DFT results

gas-phase reaction ZrCl3(NHMe) → ZrCl3 + NHMe
functional: a collision-limit estimate on CCSD(T)//PBE0-D3(BJ)
remark: not checked against measurements
upper-limit estimate of log10(k∞ / s⁻¹) at T = 200 °C: -25.1
upper-limit estimate of log10(k∞ / s⁻¹) at T = 300 °C: -17.5
upper-limit estimate of log10(k∞ / s⁻¹) at T = 400 °C: -12.2

OH-terminated α-cristobalite SiO2(101), 4.9 single SiOH/nm², reaction O-SiMe3* + GaMe3 → O-GaMe2* + SiMe4 (inhibitor's displacement; following O-H* + SiMe3(NMe2) → O-SiMe3* + HNMe2; the grafted Si is bonded to one O of the surface), 1.63 nm² cell
functional: transition-state theory on r2SCAN+rVV10
remark: not checked against measurements
base-10 logarithm of the rate constant (s⁻¹) at 100 °C, with the adsorbed state as the initial state: -22.6
base-10 logarithm of the rate constant (s⁻¹) at 200 °C, with the adsorbed state as the initial state: -15.3
base-10 logarithm of the rate constant (s⁻¹) at 300 °C, with the adsorbed state as the initial state: -10.6
base-10 logarithm of the rate constant (s⁻¹) at 400 °C, with the adsorbed state as the initial state: -7.2

aluminium antimonide in F-43m, Te on Sb's site at the intrinsic stacking fault on (111), charge +1, relative to its site in the bulk on the polar fault's lower-energy side
functional: r2SCAN (VASP)
remark: not checked against measurements; uncertain by about 0.005 eV from the potential step across the fault
relative defect energy ΔE at a hexagonal (h) site 0.5 Å from the fault mid-plane towards the anion-polar face: -0.011 eV
E_seg (hexagonal stacking, 3.1 Å from the fault midplane toward the cation face): -0.008 eV
site energy E_site in cubic (ABC) stacking at a distance of 4.0 Å from the central plane of the fault in the anion-face direction: 0.000 eV
site energy E_site in cubic (ABC) stacking at a distance of 11.2 Å from the central plane of the fault in the anion-face direction: 0.006 eV

initially clean amorphous InGaZnO4 with 1.7 O atoms per nm² replaced by S, 1.16 nm² cell
functional: RPBE//r2SCAN+rVV10
remark: one patch of a glass that a learned potential made
surface-modification-induced change in vacuum level relative to the electrostatic potential at the slab center: 0.10 eV

gas-phase reaction SiMe3(NEt2) + NH3 → SiMe2(NH2)(NEt2) + CH4
functional: ωB97M-V//PBE0-D3(BJ)
reaction enthalpy change, ΔH_rxn (298 K): -65.8 kJ mol⁻¹
ΔG_rxn at 298 K and 1 bar: -63 kJ mol⁻¹
ΔG_rxn at 500 K and 1 bar: -61 kJ mol⁻¹
ΔG_rxn at 700 K and 1 bar: -59 kJ mol⁻¹

monoclinic zirconium oxide in P21/c, hydrogen interstitial defect next to silicon substituting for zirconium, charge -1, C1 symmetry, local vibrational mode: the 3rd highest of 6
functional: RPBE at r2SCAN's lattice
remark: its lab check passed, but had no case like this
harmonic vibrational wavenumber: 918 cm⁻¹

indium zinc oxide (amorphous, 1 In per 5 Zn), O atom (bonded to 4 Zn; 3.21 Å from the defect) (the higher in coupling of 2 such) at an O vacancy (charge 0; the missing O was bonded to 4 Zn; nearest metals Zn at 1.7 Å, Zn at 1.9 Å, Zn at 2.1 Å, Zn at 2.8 Å and Zn at 2.9 Å)
functional: r2SCAN meta-GGA
remark: such values missed their lab check; a learned potential made the glass; it may ionize in a larger cell
¹⁷O quadrupole coupling constant (C_Q): 1.58 MHz
ηQ: 0.35

columbium in Im-3m, S on Nb's site at the coherent twin boundary on (112), after sliding sideways from the ideal structure
functional: PBEsol on r2SCAN geometries
remark: not checked against measurements; a lower structure may be missing
segregation energy at the site closest to the fault plane (negative = bound): -0.221 eV
ΔE_seg (most favorable site near the fault, negative = segregation favored): -0.329 eV

gallium mononitride, fluorine substituting for nitrogen next to boron substituting for gallium, charge +2
functional: r2SCAN meta-GGA
3-atom average of the N net atomic charge (Bader) at 2.1 Å from the defect center: -1.82 e
3-atom average of the Ga net atomic charge (Bader) at 2.8 Å from the defect center: 1.65 e
Ga Bader charge (one atom, 2.9 Å from the defect center): 1.63 e
N Bader charge (one atom, 3.3 Å from the defect center): -1.60 e
2-atom average of the Ga net atomic charge (Bader) at 3.7 Å from the defect center: 1.61 e
2-atom average of the N net atomic charge (Bader) at 3.9 Å from the defect center: -1.60 e

reaction H2* → 2 H* on Si-terminated C49-TiSi2(021) (axes a < c < b)
functional: RPBE//rev-vdW-DF2
remark: DFT didn't follow the whole path
activation energy from the adsorbed reactant: 0.27 eV
apparent activation energy relative to the gas-phase reactant: 0.27 eV

initially bare Al(100), after adsorbing 9.4 Cl per nm², reaction 1/2 Cl2(g) → Cl(surface), 1.27 nm² cell
functional: r2SCAN+rVV10
remark: this method missed its lab check; a rebuilt layer, which a real surface needn't reach
cumulative average reaction energy up to this coverage, starting from zero: -2.40 eV
mean reaction energy between 6.3 nm⁻² and this coverage: -2.41 eV

the gas-phase reaction SiF3(NEt2) → SiF3(NHEt) + C2H4
functional: PBE0-D3(BJ)
remark: not checked against measurements
reaction enthalpy change, ΔH_rxn (298 K): 86.4 kJ mol⁻¹
entropy of reaction at 298 K and 1 bar: 167 J/(mol K)

Ru(0001) with a quarter monolayer of atomic oxygen adsorbed at hcp hollows in a (2×2) arrangement, surface Ru atom (bonded to H and 9 Ru, and to Si of the adsorbate; 1.2 Å below the adsorbate-free surface's top heavy atom) beside reacted SiH3(NMe2) (split into C2H7NSi (on Ru) and 2 × H (on Ru)), coverage 0.99 per nm²
functional: r2SCAN on r2SCAN+rVV10 geometries
remark: other products may be lower
Ru Bader charge (ground state): -0.13 e
atoms-in-molecules (AIM) charge on Ru with the core vacancy present and its charge counted: -0.41 e

pair of neutral S and Bi atoms in vacuum, lowest electronic state found, head-on collision, by centre-of-mass energy
functional: scalar-relativistic LDA
remark: not checked against measurements; lacks spin-orbit coupling, which matters here
classical turning point at 1 eV: 1.785 angstrom
classical turning point at 3 eV: 1.728 angstrom
classical turning point at 10 eV: 1.595 angstrom
classical turning point at 30 eV: 1.396 angstrom
classical turning point at 100 eV: 1.115 angstrom

reaction Co(iPr-amd)2* → Co(CH3CH(CH2)NC(CH3)NCH(CH3)CH3)(iPr-amd)* + H* on Co(0001), iPr-amd: N,N'-diisopropylacetamidinate
functional: harmonic transition-state theory on rev-vdW-DF2
remark: this method missed its lab check on barriers
log10 k_fwd (s⁻¹) at 200 °C: 2.9
log10 k_fwd (s⁻¹) at 300 °C: 4.3
log10 k_fwd (s⁻¹) at 400 °C: 5.2
log10 of the reverse rate constant in s⁻¹ at 300 °C, per site at unit coverages: 0.0
log₁₀ of the surface reaction probability per collision from the gas phase at 300 °C: 0.0

copper diselenide in Pa-3, r2SCAN structure
functional: HSE06 + Boltzmann transport with a constant mean free path
remark: the same calculation in r2SCAN missed its lab check
Hall carrier density at 295 K from the absolute value of the average Hall coefficient: 2.96 ×10²² cm⁻³
295 K Hall mobility per nm of MFP: 1.38 cm² V⁻¹ s⁻¹